Computed values

Compound; Space group; Case; Functional; Remark; Result
CdO4Zn3; Pmn21; V_Zn, crystallographic site 4b, atomic coordinates (0.25, 0.34, 0.5); r2SCAN with HSE06 band edges; -; "unpaired electrons (charge +2) 0.00; unpaired electrons (charge -1) 1; unpaired electrons (charge -2) 0.00"
wolframite-type O4ScTa; -; Sc_Ta; r2SCAN with HSE06 band edges; further charges may be stable; "unpaired electrons (charge +3) 1; unpaired electrons (charge +2) 0.00; unpaired electrons (charge -1) 1; unpaired electrons (charge -2) 0.00"
YAB (YAl3(BO3)4); R32; Al on Y's site; r2SCAN with HSE06 band edges; -; "unpaired electrons (charge 0) 0.00; unpaired electrons (charge -1) 1; unpaired electrons (charge -2) 0.00"
AsCuGa2Te2; I-4m2; vanadium substitutional on Cu; r2SCAN+rVV10 with HSE06 band edges; further charges may be stable; unpaired electrons (charge +1) 3
breyite (CaSiO3); P-1; Ca vacancy, site 2i at 0.41 0.77 0.35; r2SCAN with HSE06 band edges; -; "unpaired electrons (charge 0) 0.00; unpaired electrons (charge -1) 1; unpaired electrons (charge -2) 0.00"
B2Ba2CaO6; C2/m; N_O, Wyckoff 8j, x = 0.02, y = 0.28, z = 0.27; r2SCAN with HSE06 band edges; -; "unpaired electrons (charge +1) 2; unpaired electrons (charge 0) 1; unpaired electrons (charge -1) 0.00"
TiSn2O4; P42/mbc; F on O's site, site 8h at 0.1 0.62 0; r2SCAN with HSE06 band edges; -; "unpaired electrons (charge +1) 0.00; unpaired electrons (charge 0) 1"
AlBeLa3S7; P63; Zr_La; r2SCAN with HSE06 band edges; -; "unpaired electrons (charge +1) 0.00; unpaired electrons (charge 0) 1; unpaired electrons (charge -1) 2"